Ta₄CoP (P4/mcc); r²SCAN; density 14.58 g/cm³; cohesive energy 7.13 eV/atom; states at Fermi level 0.49 per eV per atom